Simulation summary

compound	symmetry	case	functional	wavenumber of the lowest-lying optical phonon at the Brillouin zone centre (negative if imaginary) [cm⁻¹]
AlBNAs	R3m, no. 160	on the lattice of AlBNP	PBE+D3(BJ)	145.2
hexagonal gallium nitride	-	-1.5% biaxial strain in the (11-20) plane	Tersoff (force field)	149.7
β-lithium aluminide	-	+2% biaxial strain in the (111) plane	PBE	252.3
CaPt3O6	Cmmm, no. 65	-	MACE-MPA-0 (machine-learned potential)	106.1